Simulation summary

With DFT (PBE), we obtain for Ag3Sb in Pm-3m (remark: doubtful) an average Fermi velocity of 10.66 10⁵ m/s.
Calculations on Ag2InSn in P-6m2 with DFT (r2SCAN) (remark: doubtful) yield an average Fermi velocity of 9.843 10⁵ m/s.